First-principles data

Task: estimate the r2SCAN meta-GGA result for In1 Mo1 Rh6 in P4/mmm.
Answer: In 5p electron count per atom (filled states) 2.1 and In 5p-band center vs. E_F (occupied states) -3.72 eV

Q: What does r²SCAN+rVV10 give for KLiNp2Te4 in Cmcm?
A: The K 3p electron count per atom (filled states) is 6.0, the centroid of the occupied K 3p PDOS (E_VBM = 0) is -14.43 eV, the Np 6d electron count per atom (filled states) is 2.0, the Np 5f electron count per atom (filled states) is 4.2, the centroid of the occupied Np 5f PDOS (E_VBM = 0) is -1.00 eV and the Te 5s electron count per atom (filled states) is 1.7.

Q: What does r2SCAN meta-GGA give for Ga2 Ru1 Sc1 in Fm-3m?
A: The Sc 3d electron count per atom (filled states) is 2.0, the Sc 3d-band center vs. E_F (occupied states) is -2.50 eV, the Ru 4d electron count per atom (filled states) is 7.5, the Ru 4d-band center vs. E_F (occupied states) is -1.98 eV, the Ga 4s electron count per atom (filled states) is 1.1 and the Ga 4s-band center vs. E_F (occupied states) is -7.04 eV.

Q: What does r²SCAN+rVV10 give for C4H8CuF2N2O2 in P21/c?
A: The N 2p electron count per atom (filled states) is 3.2, the centroid of the occupied N 2p PDOS (E_VBM = 0) is -4.67 eV, the H 1s electron count per atom (filled states) is 0.5, the centroid of the occupied H 1s PDOS (E_VBM = 0) is -7.31 eV, the Cu 3d electron count per atom (filled states) is 9.2 and the centroid of the occupied Cu 3d PDOS (E_VBM = 0) is -2.47 eV.